Relaxed structures from a DFT study of an ordered alloy with Nb on 1 of 16 Mo sites in Mo (Im-3m); neutral Mo15Nb cell of symmetry Pm-3m, in tension along [100]

They can include metastable forms, forms that only their symmetry keeps from distorting, and reference structures, such as a clean host or a free molecule. Many lattices were held, and may come from another functional.

The crystal with its guest (Mo15Nb), relaxed in r2SCAN with the lattice free:
{"group": "Pm-3m", "cell": {"a": 6.321}, "sites": [["Mo", "1b", 0.5, 0.5, 0.5], ["Mo", "3c", 0, 0.5, 0.5], ["Mo", "3d", 0, 0, 0.5], ["Mo", "8g", 0.2512, 0.2512, 0.2512], ["Nb", "1a", 0, 0, 0]]}

The crystal with its guest (Mo15Nb), relaxed in r2SCAN with its tensile strain held at 1% and its other strains free:
{"group": "P4/mmm", "cell": {"a": 6.305, "c": 6.384}, "sites": [["Mo", "1b", 0, 0, 0.5], ["Mo", "1c", 0.5, 0.5, 0], ["Mo", "1d", 0.5, 0.5, 0.5], ["Mo", "2e", 0, 0.5, 0.5], ["Mo", "2f", 0, 0.5, 0], ["Mo", "8r", 0.2512, 0.2512, 0.2513], ["Nb", "1a", 0, 0, 0]]}

The crystal with its guest (Mo15Nb), relaxed in r2SCAN with its tensile strain held at 2.5% and its other strains free:
{"group": "P4/mmm", "cell": {"a": 6.282, "c": 6.479}, "sites": [["Mo", "1b", 0, 0, 0.5], ["Mo", "1c", 0.5, 0.5, 0], ["Mo", "1d", 0.5, 0.5, 0.5], ["Mo", "2e", 0, 0.5, 0.5], ["Mo", "2f", 0, 0.5, 0], ["Mo", "8r", 0.2512, 0.2512, 0.2515], ["Nb", "1a", 0, 0, 0]]}

The crystal with its guest (Mo15Nb), relaxed in r2SCAN with its tensile strain held at 5% and its other strains free:
{"group": "P4/mmm", "cell": {"a": 6.244, "c": 6.637}, "sites": [["Mo", "1b", 0, 0, 0.5], ["Mo", "1c", 0.5, 0.5, 0], ["Mo", "1d", 0.5, 0.5, 0.5], ["Mo", "2e", 0, 0.5, 0.5], ["Mo", "2f", 0, 0.5, 0], ["Mo", "8r", 0.2512, 0.2512, 0.2519], ["Nb", "1a", 0, 0, 0]]}

The crystal with its guest (Mo15Nb), relaxed in r2SCAN with its tensile strain held at 7.5% and its other strains free:
{"group": "P4/mmm", "cell": {"a": 6.208, "c": 6.795}, "sites": [["Mo", "1b", 0, 0, 0.5], ["Mo", "1c", 0.5, 0.5, 0], ["Mo", "1d", 0.5, 0.5, 0.5], ["Mo", "2e", 0, 0.5, 0.5], ["Mo", "2f", 0, 0.5, 0], ["Mo", "8r", 0.2511, 0.2511, 0.2524], ["Nb", "1a", 0, 0, 0]]}

The crystal with its guest (Mo15Nb), relaxed in r2SCAN with its tensile strain held at 10% and its other strains free:
{"group": "P4/mmm", "cell": {"a": 6.167, "c": 6.953}, "sites": [["Mo", "1b", 0, 0, 0.5], ["Mo", "1c", 0.5, 0.5, 0], ["Mo", "1d", 0.5, 0.5, 0.5], ["Mo", "2e", 0, 0.5, 0.5], ["Mo", "2f", 0, 0.5, 0], ["Mo", "8r", 0.2511, 0.2511, 0.2529], ["Nb", "1a", 0, 0, 0]]}

The crystal with its guest (Mo15Nb), relaxed in r2SCAN with its tensile strain held at 15% and its other strains free:
{"group": "P4/mmm", "cell": {"a": 6.062, "c": 7.269}, "sites": [["Mo", "1b", 0, 0, 0.5], ["Mo", "1c", 0.5, 0.5, 0], ["Mo", "1d", 0.5, 0.5, 0.5], ["Mo", "2e", 0, 0.5, 0.5], ["Mo", "2f", 0, 0.5, 0], ["Mo", "8r", 0.251, 0.251, 0.2579], ["Nb", "1a", 0, 0, 0]]}

The crystal with its guest (Mo15Nb), relaxed in r2SCAN with its tensile strain held at 12.5% and its other strains free:
{"group": "P4/mmm", "cell": {"a": 6.118, "c": 7.111}, "sites": [["Mo", "1b", 0, 0, 0.5], ["Mo", "1c", 0.5, 0.5, 0], ["Mo", "1d", 0.5, 0.5, 0.5], ["Mo", "2e", 0, 0.5, 0.5], ["Mo", "2f", 0, 0.5, 0], ["Mo", "8r", 0.251, 0.251, 0.2544], ["Nb", "1a", 0, 0, 0]]}

The crystal with its guest (Mo15Nb), relaxed in r2SCAN with its tensile strain held at 17.5% and its other strains free:
{"group": "P4/mmm", "cell": {"a": 6.003, "c": 7.427}, "sites": [["Mo", "1b", 0, 0, 0.5], ["Mo", "1c", 0.5, 0.5, 0], ["Mo", "1d", 0.5, 0.5, 0.5], ["Mo", "2e", 0, 0.5, 0.5], ["Mo", "2f", 0, 0.5, 0], ["Mo", "8r", 0.2511, 0.2511, 0.2617], ["Nb", "1a", 0, 0, 0]]}

The crystal with its guest (Mo15Nb), relaxed in PBEsol with the lattice free:
{"group": "Pm-3m", "cell": {"a": 6.278}, "sites": [["Mo", "1b", 0.5, 0.5, 0.5], ["Mo", "3c", 0, 0.5, 0.5], ["Mo", "3d", 0, 0, 0.5], ["Mo", "8g", 0.2511, 0.2511, 0.2511], ["Nb", "1a", 0, 0, 0]]}

The crystal with its guest (Mo15Nb), relaxed in PBEsol with its tensile strain held at 1% and its other strains free:
{"group": "P4/mmm", "cell": {"a": 6.262, "c": 6.341}, "sites": [["Mo", "1b", 0, 0, 0.5], ["Mo", "1c", 0.5, 0.5, 0], ["Mo", "1d", 0.5, 0.5, 0.5], ["Mo", "2e", 0, 0.5, 0.5], ["Mo", "2f", 0, 0.5, 0], ["Mo", "8r", 0.2511, 0.2511, 0.2512], ["Nb", "1a", 0, 0, 0]]}

The crystal with its guest (Mo15Nb), relaxed in PBEsol with its tensile strain held at 2.5% and its other strains free:
{"group": "P4/mmm", "cell": {"a": 6.238, "c": 6.435}, "sites": [["Mo", "1b", 0, 0, 0.5], ["Mo", "1c", 0.5, 0.5, 0], ["Mo", "1d", 0.5, 0.5, 0.5], ["Mo", "2e", 0, 0.5, 0.5], ["Mo", "2f", 0, 0.5, 0], ["Mo", "8r", 0.251, 0.251, 0.2513], ["Nb", "1a", 0, 0, 0]]}

The crystal with its guest (Mo15Nb), relaxed in PBEsol with its tensile strain held at 5% and its other strains free:
{"group": "P4/mmm", "cell": {"a": 6.198, "c": 6.592}, "sites": [["Mo", "1b", 0, 0, 0.5], ["Mo", "1c", 0.5, 0.5, 0], ["Mo", "1d", 0.5, 0.5, 0.5], ["Mo", "2e", 0, 0.5, 0.5], ["Mo", "2f", 0, 0.5, 0], ["Mo", "8r", 0.251, 0.251, 0.2517], ["Nb", "1a", 0, 0, 0]]}

The crystal with its guest (Mo15Nb), relaxed in PBEsol with its tensile strain held at 7.5% and its other strains free:
{"group": "P4/mmm", "cell": {"a": 6.16, "c": 6.749}, "sites": [["Mo", "1b", 0, 0, 0.5], ["Mo", "1c", 0.5, 0.5, 0], ["Mo", "1d", 0.5, 0.5, 0.5], ["Mo", "2e", 0, 0.5, 0.5], ["Mo", "2f", 0, 0.5, 0], ["Mo", "8r", 0.251, 0.251, 0.2523], ["Nb", "1a", 0, 0, 0]]}

The crystal with its guest (Mo15Nb), relaxed in PBEsol with its tensile strain held at 10% and its other strains free:
{"group": "P4/mmm", "cell": {"a": 6.118, "c": 6.906}, "sites": [["Mo", "1b", 0, 0, 0.5], ["Mo", "1c", 0.5, 0.5, 0], ["Mo", "1d", 0.5, 0.5, 0.5], ["Mo", "2e", 0, 0.5, 0.5], ["Mo", "2f", 0, 0.5, 0], ["Mo", "8r", 0.251, 0.251, 0.2529], ["Nb", "1a", 0, 0, 0]]}

The crystal with its guest (Mo15Nb), relaxed in PBEsol with its tensile strain held at 15% and its other strains free:
{"group": "P4/mmm", "cell": {"a": 6.007, "c": 7.219}, "sites": [["Mo", "1b", 0, 0, 0.5], ["Mo", "1c", 0.5, 0.5, 0], ["Mo", "1d", 0.5, 0.5, 0.5], ["Mo", "2e", 0, 0.5, 0.5], ["Mo", "2f", 0, 0.5, 0], ["Mo", "8r", 0.251, 0.251, 0.2582], ["Nb", "1a", 0, 0, 0]]}

The crystal with its guest (Mo15Nb), relaxed in PBEsol with its tensile strain held at 13.75% and its other strains free:
{"group": "P4/mmm", "cell": {"a": 6.039, "c": 7.141}, "sites": [["Mo", "1b", 0, 0, 0.5], ["Mo", "1c", 0.5, 0.5, 0], ["Mo", "1d", 0.5, 0.5, 0.5], ["Mo", "2e", 0, 0.5, 0.5], ["Mo", "2f", 0, 0.5, 0], ["Mo", "8r", 0.251, 0.251, 0.2553], ["Nb", "1a", 0, 0, 0]]}

The crystal with its guest (Mo15Nb), relaxed in PBEsol with its tensile strain held at 12.5% and its other strains free:
{"group": "P4/mmm", "cell": {"a": 6.068, "c": 7.063}, "sites": [["Mo", "1b", 0, 0, 0.5], ["Mo", "1c", 0.5, 0.5, 0], ["Mo", "1d", 0.5, 0.5, 0.5], ["Mo", "2e", 0, 0.5, 0.5], ["Mo", "2f", 0, 0.5, 0], ["Mo", "8r", 0.2509, 0.2509, 0.2548], ["Nb", "1a", 0, 0, 0]]}

The crystal with its guest (Mo15Nb), relaxed in PBEsol with its tensile strain held at 11.25% and its other strains free:
{"group": "P4/mmm", "cell": {"a": 6.095, "c": 6.984}, "sites": [["Mo", "1b", 0, 0, 0.5], ["Mo", "1c", 0.5, 0.5, 0], ["Mo", "1d", 0.5, 0.5, 0.5], ["Mo", "2e", 0, 0.5, 0.5], ["Mo", "2f", 0, 0.5, 0], ["Mo", "8r", 0.2509, 0.2509, 0.2538], ["Nb", "1a", 0, 0, 0]]}

The crystal with its guest (Mo15Nb), relaxed in RPBE with the lattice free:
{"group": "Pm-3m", "cell": {"a": 6.369}, "sites": [["Mo", "1b", 0.5, 0.5, 0.5], ["Mo", "3c", 0, 0.5, 0.5], ["Mo", "3d", 0, 0, 0.5], ["Mo", "8g", 0.2512, 0.2512, 0.2512], ["Nb", "1a", 0, 0, 0]]}

The crystal with its guest (Mo15Nb), relaxed in RPBE with its tensile strain held at 1% and its other strains free:
{"group": "P4/mmm", "cell": {"a": 6.353, "c": 6.433}, "sites": [["Mo", "1b", 0, 0, 0.5], ["Mo", "1c", 0.5, 0.5, 0], ["Mo", "1d", 0.5, 0.5, 0.5], ["Mo", "2e", 0, 0.5, 0.5], ["Mo", "2f", 0, 0.5, 0], ["Mo", "8r", 0.2512, 0.2512, 0.2513], ["Nb", "1a", 0, 0, 0]]}

The crystal with its guest (Mo15Nb), relaxed in RPBE with its tensile strain held at 2.5% and its other strains free:
{"group": "P4/mmm", "cell": {"a": 6.329, "c": 6.528}, "sites": [["Mo", "1b", 0, 0, 0.5], ["Mo", "1c", 0.5, 0.5, 0], ["Mo", "1d", 0.5, 0.5, 0.5], ["Mo", "2e", 0, 0.5, 0.5], ["Mo", "2f", 0, 0.5, 0], ["Mo", "8r", 0.2511, 0.2511, 0.2514], ["Nb", "1a", 0, 0, 0]]}

The crystal with its guest (Mo15Nb), relaxed in RPBE with its tensile strain held at 5% and its other strains free:
{"group": "P4/mmm", "cell": {"a": 6.29, "c": 6.688}, "sites": [["Mo", "1b", 0, 0, 0.5], ["Mo", "1c", 0.5, 0.5, 0], ["Mo", "1d", 0.5, 0.5, 0.5], ["Mo", "2e", 0, 0.5, 0.5], ["Mo", "2f", 0, 0.5, 0], ["Mo", "8r", 0.2511, 0.2511, 0.2518], ["Nb", "1a", 0, 0, 0]]}

The crystal with its guest (Mo15Nb), relaxed in RPBE with its tensile strain held at 7.5% and its other strains free:
{"group": "P4/mmm", "cell": {"a": 6.252, "c": 6.847}, "sites": [["Mo", "1b", 0, 0, 0.5], ["Mo", "1c", 0.5, 0.5, 0], ["Mo", "1d", 0.5, 0.5, 0.5], ["Mo", "2e", 0, 0.5, 0.5], ["Mo", "2f", 0, 0.5, 0], ["Mo", "8r", 0.2511, 0.2511, 0.2523], ["Nb", "1a", 0, 0, 0]]}

The crystal with its guest (Mo15Nb), relaxed in RPBE with its tensile strain held at 10% and its other strains free:
{"group": "P4/mmm", "cell": {"a": 6.211, "c": 7.006}, "sites": [["Mo", "1b", 0, 0, 0.5], ["Mo", "1c", 0.5, 0.5, 0], ["Mo", "1d", 0.5, 0.5, 0.5], ["Mo", "2e", 0, 0.5, 0.5], ["Mo", "2f", 0, 0.5, 0], ["Mo", "8r", 0.251, 0.251, 0.253], ["Nb", "1a", 0, 0, 0]]}

The crystal with its guest (Mo15Nb), relaxed in RPBE with its tensile strain held at 15% and its other strains free:
{"group": "P4/mmm", "cell": {"a": 6.1, "c": 7.325}, "sites": [["Mo", "1b", 0, 0, 0.5], ["Mo", "1c", 0.5, 0.5, 0], ["Mo", "1d", 0.5, 0.5, 0.5], ["Mo", "2e", 0, 0.5, 0.5], ["Mo", "2f", 0, 0.5, 0], ["Mo", "8r", 0.251, 0.251, 0.2587], ["Nb", "1a", 0, 0, 0]]}

The crystal with its guest (Mo15Nb), relaxed in RPBE with its tensile strain held at 13.75% and its other strains free:
{"group": "P4/mmm", "cell": {"a": 6.131, "c": 7.245}, "sites": [["Mo", "1b", 0, 0, 0.5], ["Mo", "1c", 0.5, 0.5, 0], ["Mo", "1d", 0.5, 0.5, 0.5], ["Mo", "2e", 0, 0.5, 0.5], ["Mo", "2f", 0, 0.5, 0], ["Mo", "8r", 0.251, 0.251, 0.2553], ["Nb", "1a", 0, 0, 0]]}

The crystal with its guest (Mo15Nb), relaxed in RPBE with its tensile strain held at 12.5% and its other strains free:
{"group": "P4/mmm", "cell": {"a": 6.161, "c": 7.165}, "sites": [["Mo", "1b", 0, 0, 0.5], ["Mo", "1c", 0.5, 0.5, 0], ["Mo", "1d", 0.5, 0.5, 0.5], ["Mo", "2e", 0, 0.5, 0.5], ["Mo", "2f", 0, 0.5, 0], ["Mo", "8r", 0.2509, 0.2509, 0.2548], ["Nb", "1a", 0, 0, 0]]}

The crystal with its guest (Mo15Nb), relaxed in RPBE with its tensile strain held at 11.25% and its other strains free:
{"group": "P4/mmm", "cell": {"a": 6.187, "c": 7.086}, "sites": [["Mo", "1b", 0, 0, 0.5], ["Mo", "1c", 0.5, 0.5, 0], ["Mo", "1d", 0.5, 0.5, 0.5], ["Mo", "2e", 0, 0.5, 0.5], ["Mo", "2f", 0, 0.5, 0], ["Mo", "8r", 0.251, 0.251, 0.2539], ["Nb", "1a", 0, 0, 0]]}
